First-principles data

crystal; space group; system; functional; remark; result
Pbcn-phase HfO₂ with Sr and Nb substituting 3.12% and 6.25% of the cations, respectively; -; stress-free, Hf₂₉Nb₂SrO₆₄ SQS supercell, one configuration; r2SCAN+rVV10; -; "mean atomic charge of Nb from Bader analysis 2.90 e; mean atomic charge of Hf from Bader analysis 2.73 e; mean atomic charge of Sr from Bader analysis 1.60 e; mean atomic charge of O from Bader analysis -1.35 e"
free-standing HfO₂ slab (parent phase: non-polar orthorhombic Pbcn, orientation: (111), cation layers: 5); -; indices for (a, b, c) = (4.9, 5.7, 5.2) Å, substitutional NH on O sites, 2 per 48 Å² on each side; r2SCAN on r2SCAN+rVV10 geometries; "not checked against measurements; the bare film is only metastable; it may have no barrier to the lower form; only metastable"; formation energy per NH replacing one O of the pristine slab, using NH₃ and producing H₂O (negative if favorable) 1.139 eV
decomposition of CH₂CHCH* into CHCHCH* and H* over Si/Ti-terminated TiSi₂(131) in the C54 phase (lattice constants ordered a < b < c); -; -; harmonic transition-state theory on optB88-vdW//rev-vdW-DF2; the same calculation in rev-vdW-DF2 missed its lab check on barriers; "decadic logarithm of the forward rate coefficient in s⁻¹ at 200 °C 5.7; decadic logarithm of the forward rate coefficient in s⁻¹ at 300 °C 6.9; decadic logarithm of the forward rate coefficient in s⁻¹ at 400 °C 7.7; log10 of the site-normalized backward rate constant in s⁻¹ at unit coverages, 300 °C 7.6"
iron; No. 229; cleavage along a (100) plane doped with As at Fe sites, As areal density 3.22 nm⁻², i.e. 1 per 4 in-plane primitive cells, uncharged cell, interlayer spacing 1.39 Å at the cut; PBEsol; this method missed its lab check; "change in relaxed work of separation per As atom (bulk-to-surface segregation energy, negative if embrittling) -1.80 eV; relative change in relaxed W_sep vs. the pure crystal -15.0 %"